Calculated properties

| Compound | Symmetry | Functional | E_form [eV per atom] |
|---|---|---|---|
| Al₄BiSb₃ | #121 | r2SCAN+rVV10 | -0.17 |
| AlCrO3 | C2/c | HSE06 hybrid DFT | -2.73 |
| Bi₁₆Te₂₃ | #160 | r2SCAN+rVV10 | -0.23 |
| RbBaZrNbO₆ | #129 | r2SCAN meta-GGA | -3.18 |
| AgFe(CO₃)(SeO₃) | #146 | r2SCAN+U+rVV10 | -1.16 |
| Sr₂TaVO₆ | #139 | r2SCAN+U | -3.24 |
| GdHf₃Ti₈O₂₃Cl | #1 | r2SCAN meta-GGA | -3.41 |
| Sr₂NiO₄ | #64 | r2SCAN meta-GGA | -2.19 |
| Na₄Ga₃Ge₃O₁₂(OH) | #161 | r2SCAN meta-GGA | -1.92 |
| ordered Hf₀.₈₇₅Zr₀.₁₂₅O₂ | #119 | r2SCAN meta-GGA | -3.75 |
| TiRu₄Ga₅ | #129 | r2SCAN meta-GGA | -0.49 |
| BaCu2O4 | C2/m | r2SCAN meta-GGA | -1.40 |
| ScHf₃C₄ | #10 | r2SCAN meta-GGA | -0.95 |
| K₂CaAu₃As₃ | #194 | r2SCAN meta-GGA | -0.64 |
| Ti₅O₇ | #12 | r2SCAN meta-GGA | -3.08 |
| La₂Y₅Hf₆N₁₅ | #8 | r2SCAN meta-GGA | -1.90 |